DFT results

Formula	Space group	Theory	States at the Fermi level [per eV per atom]
ZrNi5Al4	No. 123	r2SCAN	0.57
Tm2Au	No. 62	r2SCAN	0.71
SrIn3	No. 63	r2SCAN	0.44
Sr3Zn11	Immm	r2SCAN	0.37